Simulation summary

r2SCAN meta-GGA run on amorphous In-Ga-Zn oxide (In:Ga:Zn = 2:3:1), Ga atom (with a share of the trapped electrons; neighbours O at 1.82, 1.87 and 1.99 Å; nearest metal In at 2.71 Å; 1.54 Å from the defect) at an O vacancy (charge 0; the missing O was bonded to 2 In and 1 Ga; nearest metals Ga at 1.5 Å, In at 1.7 Å, In at 2.5 Å, Ga at 2.8 Å and Zn at 3.1 Å) (remark: a learned potential made the glass) finished: additional s electron count in the atom's sphere compared with its defect-free value = 0.06
r2SCAN meta-GGA run on amorphous indium-gallium oxide (1:1 In:Ga), In atom (with a share of the trapped electrons; neighbours O at 2.09, 2.17, 2.18 and 2.25 Å; nearest metal In at 3.02 Å; 2.69 Å from the defect) at interstitial H (charge -1; as a hydroxyl; nearest metals Ga at 2.3 Å, In at 2.6 Å, In at 2.7 Å, Ga at 2.7 Å and Ga at 2.7 Å) (remark: a learned potential made the glass; metals trap two of the electrons, and in HSE06 such forms are almost never as stable as charge +1; includes a lasting rearrangement of the glass) finished: additional s electron count in the atom's sphere compared with its defect-free value = 0.09
r2SCAN meta-GGA run on In-Ga-Zn oxide (amorphous, 2:1:3 metal atomic ratio), Zn atom (with a share of the trapped electrons; neighbours O at 1.90 and 2.01 Å; nearest metal In at 2.55 Å; 1.17 Å from the defect) at an O vacancy (charge 0; the missing O was bonded to 1 In and 2 Zn; nearest metals Zn at 1.2 Å, In at 1.8 Å, Zn at 2.5 Å, Zn at 3.3 Å and Zn at 3.3 Å) (remark: a learned potential made the glass) finished: additional s electron count in the atom's sphere compared with its defect-free value = 0.11
r2SCAN meta-GGA run on amorphous indium-gallium oxide (2:1 In:Ga), In atom (with a share of the trapped electrons; neighbours O at 2.14, 2.24 and 2.30 Å; H at 2.10 Å; nearest metal Ga at 2.62 Å; 1.52 Å from the defect) at an O vacancy holding one H (charge -1; as H on metal; the missing O was bonded to 1 In and 2 Ga; nearest metals In at 1.5 Å, Ga at 2.1 Å, Ga at 2.1 Å, In at 3.2 Å and Ga at 3.4 Å) (remark: a learned potential made the glass; the structure isn't a minimum in HSE06; it may ionize in a larger cell; metals trap two of the electrons, and in HSE06 such forms are almost never as stable as charge +1) finished: additional s electron count in the atom's sphere compared with its defect-free value = 0.16
r2SCAN meta-GGA run on amorphous gallium-zinc oxide (1:1 Ga:Zn), Ga atom (with a share of the trapped electrons; neighbours O at 1.91, 1.91 and 1.94 Å; nearest metal Ga at 2.49 Å; 1.78 Å from the defect) at an O vacancy holding one H (charge -1; as H on metal; the missing O was bonded to 2 Ga and 1 Zn; nearest metals Ga at 1.2 Å, Ga at 1.8 Å, Zn at 2.1 Å, Ga at 3.4 Å and Ga at 3.7 Å) (remark: a learned potential made the glass; metals trap two of the electrons) finished: additional s electron count in the atom's sphere compared with its defect-free value = 0.12
r2SCAN meta-GGA run on amorphous In-Ga-Zn oxide (In:Ga:Zn = 1:3:6), Zn atom (with a share of the trapped electrons; neighbours O at 1.94, 2.00 and 2.03 Å; nearest metal Zn at 2.45 Å; 1.77 Å from the defect) at an O vacancy (charge 0; the missing O was bonded to 4 Zn; nearest metals Zn at 1.6 Å, Zn at 1.8 Å, Zn at 1.8 Å, Zn at 2.9 Å and Zn at 3.1 Å) (remark: a learned potential made the glass) finished: additional s electron count in the atom's sphere compared with its defect-free value = 0.05
r2SCAN meta-GGA run on amorphous indium-zinc oxide (1:2 In:Zn), In atom (with a share of the trapped electrons; neighbours O at 2.06, 2.18 and 2.23 Å; nearest metal Zn at 2.64 Å; 1.6 Å from the defect) at an O vacancy with one H 4.2 Å away (charge -1; as H on metal; the missing O was bonded to 2 In and 2 Zn; the metals nearest to the vacant site are In at 1.6 Å, Zn at 2.0 Å, Zn at 2.5 Å, In at 3.1 Å and Zn at 3.3 Å) (remark: a learned potential made the glass; it may ionize in a larger cell; metals trap two of the electrons, and in HSE06 such forms are almost never as stable as charge +1) finished: additional s electron count in the atom's sphere compared with its defect-free value = 0.16